DFT results

crystal	space group	method	remark	result	experiment
KO8S2V	R-3, #148	r2SCAN+U	-	upper limit of the phonon spectrum 1285 cm^-1; average phonon frequency 490 cm^-1; Θ_D from the first moment of the phonon DOS 941 K; largest gap in the vibrational density of states (VDOS) 315 cm^-1; zero-point energy (ZPE) 91.2 meV per atom; specific heat capacity at constant volume c_V (T = 298 K) 0.691 J/(g K)	-
Rb2PdF4	P4/mmm	r²SCAN	-	upper limit of the phonon spectrum 553 cm^-1; highest LO phonon frequency at Γ 552 cm^-1; average phonon frequency 204 cm^-1; Θ_D from the first moment of the phonon DOS 391 K; largest gap in the vibrational density of states (VDOS) 172 cm^-1; zero-point energy (ZPE) 37.9 meV per atom	-
CaMn2Sb2	P-3m1, #164	r2SCAN+rVV10	-	upper limit of the phonon spectrum 223 cm^-1; highest LO phonon frequency at Γ 223 cm^-1; average phonon frequency 138 cm^-1; Θ_D from the first moment of the phonon DOS 265 K; largest gap in the vibrational density of states (VDOS) 8 cm^-1; zero-point energy (ZPE) 25.7 meV per atom	-
N6Nb5	P63/mcm, #193	r²SCAN	-	upper limit of the phonon spectrum 666 cm^-1; average phonon frequency 391 cm^-1; Θ_D from the first moment of the phonon DOS 751 K; largest gap in the vibrational density of states (VDOS) 112 cm^-1; zero-point energy (ZPE) 72.8 meV per atom; specific heat capacity at constant volume c_V (T = 298 K) 0.366 J/(g K)	-
CoC6O2N6H8	C2/m, #12	r2SCAN+rVV10	has imaginary modes	upper limit of the phonon spectrum 3370 cm^-1; highest LO phonon frequency at Γ 3370 cm^-1	-
Ba2SeS	R-3m	r2SCAN+rVV10	-	upper limit of the phonon spectrum 238 cm^-1; highest LO phonon frequency at Γ 238 cm^-1; average phonon frequency 115 cm^-1; Θ_D from the first moment of the phonon DOS 221 K; largest gap in the vibrational density of states (VDOS) 0 cm^-1; zero-point energy (ZPE) 21.4 meV per atom	-
titanium monoselenide	Pnma, #62	r²SCAN	may be too low, without LO-TO splitting	upper limit of the phonon spectrum 300 cm^-1	-
holmium oxychloride	P4/nmm, #129	r²SCAN	-	upper limit of the phonon spectrum 623 cm^-1; highest LO phonon frequency at Γ 587 cm^-1; average phonon frequency 254 cm^-1; Θ_D from the first moment of the phonon DOS 488 K; largest gap in the vibrational density of states (VDOS) 116 cm^-1; zero-point energy (ZPE) 47.3 meV per atom	-
cesium iodate	Pmn21, #31	r²SCAN	-	upper limit of the phonon spectrum 808 cm^-1; highest LO phonon frequency at Γ 808 cm^-1; average phonon frequency 273 cm^-1; Θ_D from the first moment of the phonon DOS 524 K; largest gap in the vibrational density of states (VDOS) 376 cm^-1; zero-point energy (ZPE) 50.8 meV per atom	-
CaCu5-type Ni5Y	-	r²SCAN	-	upper limit of the phonon spectrum 346 cm^-1; average phonon frequency 187 cm^-1; Θ_D from the first moment of the phonon DOS 358 K; largest gap in the vibrational density of states (VDOS) 0 cm^-1; zero-point energy (ZPE) 34.7 meV per atom; specific heat capacity at constant volume c_V (T = 298 K) 0.363 J/(g K)	Debye temperature 449.8 K (Haucke compound, polycrystal, calorimetric, low-temperature calorimetry)
B2MgO7U	Pbcm, #57	r²SCAN	-	upper limit of the phonon spectrum 1518 cm^-1; average phonon frequency 514 cm^-1; Θ_D from the first moment of the phonon DOS 986 K; largest gap in the vibrational density of states (VDOS) 156 cm^-1; zero-point energy (ZPE) 95.6 meV per atom; specific heat capacity at constant volume c_V (T = 298 K) 0.446 J/(g K)	-
HgNa2O2	I4/mmm, #139	r²SCAN	-	upper limit of the phonon spectrum 709 cm^-1; highest LO phonon frequency at Γ 709 cm^-1; average phonon frequency 245 cm^-1; Θ_D from the first moment of the phonon DOS 470 K; largest gap in the vibrational density of states (VDOS) 242 cm^-1; zero-point energy (ZPE) 45.5 meV per atom	-
Ge3V5	P63/mcm, #193	r²SCAN	-	upper limit of the phonon spectrum 348 cm^-1; average phonon frequency 218 cm^-1; Θ_D from the first moment of the phonon DOS 418 K; largest gap in the vibrational density of states (VDOS) 0 cm^-1; zero-point energy (ZPE) 40.5 meV per atom; specific heat capacity at constant volume c_V (T = 298 K) 0.382 J/(g K)	-
Ba4InO8Ta	Cmmm, #65	r²SCAN	-	upper limit of the phonon spectrum 790 cm^-1; average phonon frequency 258 cm^-1; Θ_D from the first moment of the phonon DOS 495 K; largest gap in the vibrational density of states (VDOS) 74 cm^-1; zero-point energy (ZPE) 48.0 meV per atom; specific heat capacity at constant volume c_V (T = 298 K) 0.306 J/(g K)	-
AgAsF7	Pnma, #62	r²SCAN	has imaginary modes	upper limit of the phonon spectrum 753 cm^-1; highest LO phonon frequency at Γ 753 cm^-1	-
α-cobalt sulphate	-	r2SCAN+U	-	upper limit of the phonon spectrum 1244 cm^-1; highest LO phonon frequency at Γ 1243 cm^-1; average phonon frequency 497 cm^-1; Θ_D from the first moment of the phonon DOS 954 K; largest gap in the vibrational density of states (VDOS) 253 cm^-1; zero-point energy (ZPE) 92.5 meV per atom	-